crystal	symmetry	case	functional	average volume per atom [A^3/atom]
trigonal Ca₂O₃Sr	P3̄m1, No. 164	-	r²SCAN	15.0
Be2C3	Pnnm	+2.4% uniaxial strain along [010]	GGA-PBEsol	8.2
hexagonal Ag₅Sn	P6̄2m, No. 189	+2% (0001) biaxial strain	r²SCAN	18.7
tetragonal ordered Mg₀.₂Cd₀.₈O	I4̄, No. 82	-	LDA	14.9